{"formula": "W2CuAl5", "sg": "P4/mmm", "case": "germanium dopant on an aluminum site (GeAl) (next to 6 Al, 2 Cu and 4 W), site fraction 1/20", "xc": "DFT (PBE)", "remark": "doubtful: it includes the strain energy of another functional's geometry", "substitution energy E_sub [eV]": 0.76}
{"formula": "Zr2CN", "sg": "Pmmm", "case": "boron dopant on a nitrogen site (BN), biaxially strained by +3% in the (100) plane ({110} in cubic notation), substituted fraction 1/8", "xc": "SevenNet-l3i5 (machine-learned potential)", "substitution energy E_sub [eV]": 2.30}
{"formula": "Hf2ZrS5Se", "sg": "P3m1", "case": "iodine dopant on a selenium site (ISe), site fraction 1/4", "xc": "r2SCAN+D3(BJ)", "substitution energy E_sub [eV]": 0.61}
{"formula": "Ge2Si3", "sg": "Cm", "case": "Sb substituting for Si (site 4 of 6), 1 in 18", "xc": "PET-OMAD-S (machine-learned potential)", "substitution energy E_sub [eV]": 0.83}
{"formula": "ordered Sn0.0625Ge0.0625Si0.875", "sg": "P-42m", "case": "antimony dopant on a silicon site (SbSi) (site 5 of 5), site fraction 1/28", "xc": "MACE-MPA-0 (machine-learned potential)", "substitution energy E_sub [eV]": 0.43}
{"formula": "ScTaO4", "sg": "Pnc2", "case": "zirconium dopant on a scandium site (ZrSc), site fraction 1/4", "xc": "PET-OMAD-S (machine-learned potential)", "substitution energy E_sub [eV]": 0.71}
{"formula": "ZrMo2", "sg": "I4_1/amd", "case": "titanium dopant on a zirconium site (TiZr), 1-in-8 doping, with -0.8% equibiaxial strain parallel to (001)", "xc": "PET-MAD-S 1.6 (machine-learned potential)", "substitution energy E_sub [eV]": 0.24}
{"formula": "HfNi3", "sg": "P6_3/mmc", "case": "antimony dopant on a hafnium site (SbHf), site fraction 1/6", "xc": "DFT (r2SCAN)", "remark": "doubtful: it includes the strain energy of another functional's geometry", "substitution energy E_sub [eV]": 2.10}
{"formula": "Heusler VMn2Al", "sg": "Fm-3m", "case": "tin dopant on an aluminum site (Sn_{Al}), site fraction 1/8", "xc": "PET-OMat-S (machine-learned potential)", "substitution energy E_sub [eV]": 1.27}
{"formula": "Hf2CSn MAX phase", "sg": "P63/mmc", "case": "In substituting for Sn, 1 in 8", "xc": "DFT (PBEsol)", "substitution energy E_sub [eV]": 0.20}
{"formula": "Ag2O", "sg": "P4_2/nnm", "case": "hydrogen dopant on an oxygen site (HO), 1-in-8 doping, with -1.6% equibiaxial strain parallel to (001)", "xc": "DFT (LDA)", "remark": "doubtful: it includes the strain energy of another functional's geometry", "substitution energy E_sub [eV]": 1.20}
{"formula": "Mg3Cd5Se2Te6", "sg": "Cm", "case": "Sb substituting for Te (site 6 of 6), 1 in 18", "xc": "DFT (r2SCAN)", "remark": "doubtful: it includes the strain energy of another functional's geometry", "substitution energy E_sub [eV]": 1.93}
{"formula": "NbMoN2", "sg": "P-3m1", "case": "tungsten dopant on a molybdenum site (WMo), site fraction 1/8", "xc": "DFT (PBEsol)", "substitution energy E_sub [eV]": 0.45}
{"formula": "BiSb3Te6", "sg": "Cm", "case": "P substituting for Te (site 4 of 6), 1 in 18", "xc": "PET-MAD-S 1.6+D3(BJ) (machine-learned potential)", "substitution energy E_sub [eV]": 0.92}
{"formula": "Ga2AlAs3", "sg": "I-4m2", "case": "silicon dopant on a gallium site (SiGa), site fraction 1/10", "xc": "DFT (PBE)", "substitution energy E_sub [eV]": 1.41}
{"formula": "Zr10Sn7", "sg": "P-31m", "case": "arsenic dopant on a tin site (AsSn) (6-fold site), site fraction 1/14", "xc": "MACE-MPA-0 (machine-learned potential)", "substitution energy E_sub [eV]": -2.32}
{"formula": "ordered In0.25Ga0.75Se", "sg": "P3m1", "case": "tin dopant on an indium site (SnIn), site fraction 1/4", "xc": "LAK", "remark": "doubtful: it includes the strain energy of another functional's geometry", "substitution energy E_sub [eV]": 1.72}
{"formula": "CrB", "sg": "Cmcm", "case": "oxygen dopant on a boron site (OB), site fraction 1/12", "xc": "DFT (r2SCAN)", "remark": "doubtful: it includes the strain energy of another functional's geometry", "substitution energy E_sub [eV]": 0.82}
{"formula": "Mg2Zn5O7", "sg": "R3m", "case": "yttrium dopant on a magnesium site (YMg) (site 2 of 2), site fraction 1/6", "xc": "DFT (LDA)", "remark": "doubtful: it includes the strain energy of another functional's geometry", "substitution energy E_sub [eV]": -0.33}
{"formula": "211 MAX phase Nb2AlC", "case": "gallium dopant on an aluminum site (GaAl), site fraction 1/8", "xc": "DFT (r2SCAN)", "substitution energy E_sub [eV]": 0.02}
{"formula": "NbWMo2Se8", "sg": "P-6m2", "case": "bismuth dopant on a selenium site (BiSe) (site 4 of 4), site fraction 1/24", "xc": "DFT (LDA)", "remark": "doubtful: it includes the strain energy of another functional's geometry", "substitution energy E_sub [eV]": 2.46}
{"formula": "Cd2HgS2Se", "sg": "P3m1", "case": "In substituting for Hg, 1 in 4", "xc": "PET-OMat-S+D3(BJ) (machine-learned potential)", "substitution energy E_sub [eV]": -0.70}
{"formula": "BiSb2Te3", "sg": "P3m1", "case": "selenium dopant on a tellurium site (SeTe) (site 2 of 6), site fraction 1/18", "xc": "PBE+D3", "remark": "doubtful: it includes the strain energy of another functional's geometry", "substitution energy E_sub [eV]": -0.16}
{"formula": "ordered Ge0.125Si0.875", "sg": "Pm", "case": "arsenic dopant on a silicon site (AsSi) (site 1 of 7), site fraction 1/28", "xc": "DFT (PBEsol)", "substitution energy E_sub [eV]": 0.44}
{"formula": "Al", "sg": "Fm-3m", "case": "substitutional cadmium (CdAl), site fraction 1/27", "xc": "DFT (LDA)", "remark": "doubtful: it includes the strain energy of another functional's geometry", "substitution energy E_sub [eV]": 0.44}
{"formula": "La2AgCuSi2", "sg": "P-6m2", "case": "lead dopant on a silver site (PbAg), site fraction 1/4", "xc": "PBE+D3", "remark": "doubtful: it includes the strain energy of another functional's geometry", "substitution energy E_sub [eV]": 0.15}
{"formula": "Mg4P2Se", "sg": "P4/mmm", "case": "tellurium dopant on a selenium site (TeSe), site fraction 1/4", "xc": "DFT (r2SCAN)", "substitution energy E_sub [eV]": 1.53}
{"formula": "ordered WS0.5Se1.5", "sg": "P3m1", "case": "chlorine dopant on a selenium site (ClSe) (site 2 of 3), site fraction 1/12", "xc": "DFT (LDA)", "substitution energy E_sub [eV]": 0.79}
{"formula": "ordered Si0.5Sn0.5", "sg": "P3m1", "case": "gallium dopant on a silicon site (GaSi) (next to 1 Si and 3 Sn), site fraction 1/12", "xc": "PET-OMat-S (machine-learned potential)", "substitution energy E_sub [eV]": -0.11}
{"formula": "GeSi9", "sg": "Cm", "case": "In substituting for Si (site 3 of 9), 1 in 27", "xc": "DFT (r2SCAN)", "remark": "doubtful", "substitution energy E_sub [eV]": 1.09}
{"formula": "InAlO3", "sg": "P6_3/mmc", "case": "silicon dopant on an aluminum site (SiAl), site fraction 1/6", "xc": "SevenNet-l3i5+D3(BJ) (machine-learned potential)", "substitution energy E_sub [eV]": 2.04}
{"formula": "ordered Sb2S1.5Te1.5", "sg": "P1", "case": "lead dopant on an antimony site (PbSb) (site 2 of 4), site fraction 1/12", "xc": "PET-OMAD-S (machine-learned potential)", "substitution energy E_sub [eV]": -0.48}